Calculated properties

Task: estimate the SCAN+rVV10 result for RbAsS2 (space group Cc) (under biaxial strain of -1% in the (010) plane).
Answer: E_strained − E_unstrained 1.137 meV per atom and direction-averaged in-plane stress σip (positive for tension) -0.520 GPa

Task: estimate the PET-OMat-S (machine-learned potential) result for SiSe2 (space group I-42d) (under biaxial strain of +2.4% in the (001) plane).
Answer: E_strained − E_unstrained 1.738 meV per atom and direction-averaged in-plane stress σip (positive for tension) 0.405 GPa

Q: What does DFT-LDA give for h-BN (space group P63/mmc) (-1.2% biaxial strain in the (0001) plane)?
A: The E_strained − E_unstrained is 9.986 meV per atom and the direction-averaged in-plane stress σip (positive for tension) is -14.77 GPa.

Task: estimate the r²SCAN+D4 result for RbCaSbI6 (space group P312) (under biaxial strain of +1.5% in the (0001) plane).
Answer: E_strained − E_unstrained 1.392 meV per atom and direction-averaged in-plane stress σip (positive for tension) 0.324 GPa

Task: estimate the vdW-DF result for MgSbO2F (space group P21/m) (-2% uniaxial strain parallel to [001]).
Answer: E_strained − E_unstrained 1.019 meV per atom and uniaxial tensile stress (negative in compression) -1.089 GPa

Q: What does GGA-PBEsol give for MgBeGe2P4 (space group I-4) (under biaxial strain of -2% in the (110) plane)?
A: The E_strained − E_unstrained is 7.776 meV per atom and the direction-averaged in-plane stress σip (positive for tension) is -3.209 GPa.

Q: What does r²SCAN give for AgIn2PSe2 (space group I-4m2) ((001)-plane biaxial strain: +1%, cell clamped out of plane)?
A: The E_strained − E_unstrained is 2.002 meV per atom and the direction-averaged in-plane stress σip (positive for tension) is 1.150 GPa.

Q: What does rigid-ion Morse (force field) give for MgZnO2 (space group R3m) (-3% uniaxial strain parallel to [11-20])?
A: The E_strained − E_unstrained is 3.388 meV per atom and the uniaxial tensile stress (negative in compression) is -3.167 GPa.

Task: estimate the r²SCAN result for wurtzite BeO (space group P63mc) (-1% uniaxial strain parallel to [11-20]).
Answer: E_strained − E_unstrained 1.004 meV per atom and uniaxial tensile stress (negative in compression) -4.261 GPa

Q: What does HSE give for Sn3Si5GeC3 (space group Cm) ((001)-plane biaxial strain: +3%, cell clamped out of plane)?
A: The E_strained − E_unstrained is 26.13 meV per atom and the direction-averaged in-plane stress σip (positive for tension) is 7.193 GPa.

Q: What does MACE-MPA-0 (machine-learned potential) give for SrAlGaB2O7 (space group R3) (-1.5% biaxial strain in the (0001) plane)?
A: The E_strained − E_unstrained is 3.652 meV per atom and the direction-averaged in-plane stress σip (positive for tension) is -2.674 GPa.

Task: estimate the WC result for AuBiS2 (space group R-3m) ((0001)-plane biaxial strain: +1.5%, cell clamped out of plane).
Answer: E_strained − E_unstrained 3.457 meV per atom and direction-averaged in-plane stress σip (positive for tension) 1.233 GPa

Q: What does GGA-PBEsol give for double perovskite Sr2AlNbO6 (under biaxial strain of +1% in the (001) plane)?
A: The E_strained − E_unstrained is 2.271 meV per atom and the direction-averaged in-plane stress σip (positive for tension) is 3.321 GPa.

Task: estimate the PET-OMat-S (machine-learned potential) result for Al5P3Sb2 (space group R3m) (under biaxial strain of -1.5% in the (10-10) plane).
Answer: E_strained − E_unstrained 4.433 meV per atom and direction-averaged in-plane stress σip (positive for tension) -1.973 GPa

Task: estimate the SevenNet-0 (machine-learned potential) result for LaLiSTe (space group R-3m) (under biaxial strain of +1.5% in the (10-10) plane).
Answer: E_strained − E_unstrained 2.208 meV per atom and direction-averaged in-plane stress σip (positive for tension) 0.837 GPa

Task: estimate the GGA-PBEsol result for monoclinic Ba2BiTaO6 (-2% uniaxial strain parallel to [001]).
Answer: E_strained − E_unstrained 3.222 meV per atom and uniaxial tensile stress (negative in compression) -3.294 GPa

Q: What does PET-OMAD-S (machine-learned potential) give for ScZrN2 (space group P4/mmm) (-1.5% uniaxial strain parallel to [110])?
A: The E_strained − E_unstrained is 3.848 meV per atom and the uniaxial tensile stress (negative in compression) is -7.400 GPa.

Q: What does r²SCAN give for Ac2Lu2Te5S (space group Cm) (-0.8% biaxial strain in the (010) plane)?
A: The E_strained − E_unstrained is 1.348 meV per atom and the direction-averaged in-plane stress σip (positive for tension) is -0.823 GPa.

Task: estimate the GGA-PBEsol result for In2Te5 (space group I4/m) (under biaxial strain of -1.5% in the (001) plane).
Answer: E_strained − E_unstrained 2.253 meV per atom and direction-averaged in-plane stress σip (positive for tension) -0.774 GPa

Task: estimate the GGA-PBEsol result for Pd3Si2 (space group R-3m) (under biaxial strain of +1.2% in the (0001) plane) (remark: doubtful).
Answer: E_strained − E_unstrained 3.165 meV per atom

Q: What does MACE-MPA-0 (machine-learned potential) give for α-cristobalite GeO2 (space group P41212) (under biaxial strain of -0.5% in the (100) plane)?
A: The E_strained − E_unstrained is 0.120 meV per atom and the direction-averaged in-plane stress σip (positive for tension) is -0.238 GPa.

Q: What does rVV10 give for CuAu-ordered CuAlSe2 (uniaxially strained by +1.6% along [110], zero transverse strain)?
A: The E_strained − E_unstrained is 1.100 meV per atom and the uniaxial tensile stress (negative in compression) is 0.988 GPa.

Task: estimate the PET-OMat-S (machine-learned potential) result for Nb2CrMn (space group Fm-3m) (+1% uniaxial strain along [001]).
Answer: E_strained − E_unstrained 1.204 meV per atom and uniaxial tensile stress (negative in compression) 2.634 GPa

Q: What does vdW-DF2 give for InGaPSb (space group Pmm2) (+3% uniaxial strain along [100])?
A: The E_strained − E_unstrained is 4.054 meV per atom and the uniaxial tensile stress (negative in compression) is 1.382 GPa.

Task: estimate the MACE-MPA-0 (machine-learned potential) result for YNi3Cu2 (space group P6/mmm) ((0001)-plane biaxial strain: +1.5%, cell clamped out of plane).
Answer: E_strained − E_unstrained 5.526 meV per atom and direction-averaged in-plane stress σip (positive for tension) 4.035 GPa

Task: estimate the MEAM (force field) result for MnCo (space group Pmma) ((001)-plane biaxial strain: +1%, cell clamped out of plane).
Answer: E_strained − E_unstrained 2.706 meV per atom and direction-averaged in-plane stress σip (positive for tension) 3.711 GPa

Task: estimate the HSE result for Mg2AgZn2Hg (space group C2/m) (under biaxial strain of +0.75% in the (001) plane) (remark: doubtful).
Answer: E_strained − E_unstrained 0.934 meV per atom

Task: estimate the modified Tersoff (force field) result for Si-III (+1.5% uniaxial strain parallel to [001]).
Answer: E_strained − E_unstrained 0.548 meV per atom and uniaxial tensile stress (negative in compression) 0.655 GPa

Task: estimate the EAM (force field) result for B19 TiPt (under biaxial strain of -1% in the (001) plane).
Answer: E_strained − E_unstrained 2.075 meV per atom and direction-averaged in-plane stress σip (positive for tension) -2.064 GPa

Q: What does r²SCAN give for SnGe5S2Te4 (space group Cm) (-2% uniaxial strain parallel to [100]) (remark: doubtful: the cells may differ in a second way, such as a distortion that only some of them made, so their differences needn't come from the stated change)?
A: The E_strained − E_unstrained is -2.015 meV per atom and the uniaxial tensile stress (negative in compression) is 1.787 GPa.

Q: What does MACE-MPA-0 (machine-learned potential) give for CdHgZn2Se4 (space group P-42m) (+1.5% [110]/[001] shear strain)?
A: The E_strained − E_unstrained is 0.472 meV per atom and the shear stress is 0.374 GPa.

Task: estimate the rigid-ion Morse (force field) result for thortveitite-type Sc2Si2O7 (under biaxial strain of +3% in the (100) plane).
Answer: E_strained − E_unstrained 19.70 meV per atom and direction-averaged in-plane stress σip (positive for tension) 8.813 GPa